Simulation summary

Within r2SCAN+rVV10, Nb2Ta2Co6AgIr in R3m (1 + 1 superlattice) is found to have a calculated electronic band gap of 0.0 eV. Within PBEsol+SOC, Sc₆Ru₄FeCo in P4/mmm (1/1 superlattice) is found to have a calculated electronic band gap of 0.0 eV.